DFT results

monoclinic Pb6SSe2Te3 in #12, (010) surface plane, t_film = 6.6 Å; PBE; WF 4.37 eV